When CaGa2 (R-3m) is calculated with r²SCAN, the density of states N(E) averaged over approximately EF ± 0.2 eV is 0.511 states/eV per atom and the mean carrier speed at the Fermi energy is 6.948 10⁵ m/s. When Al2SeSCl2 (Pm) (+2.4% strain along [010], no Poisson relaxation) is calculated with PET-OMAD-S+D3(BJ) (machine-learned potential), the total energy per atom referenced to zero strain is 3.241 meV per atom and the axial stress under uniaxial loading (tensile positive) is 1.794 GPa.